1. tetragonal CsKTl2Se4 (#97), I422 ordered phase, 33% dissimilar pairs: r2SCAN energy measured from that of the I422 ordering with an unlike-pair fraction of 100% -5.362 meV/atom